{"formula": "Mg₄PtPdGe₂", "case": "(11-20) film, thickness ≈ 9 Å, Zn substituted for the outermost Mg", "xc": "PBEsol", "work function Φ [eV]": 4.64}
{"formula": "Ag₅Cu₄", "sg": "Fmm2, no. 42", "case": "(010) slab, thickness t = 11.8 Å", "xc": "r²SCAN", "work function Φ [eV]": 4.27}